First-principles data

compound & theory & interfacial energy per unit area (γ_int) [J/m²] \\
\hline
ZrGe2/Ge(110) Schottky contact & r2SCAN & 1.13 \\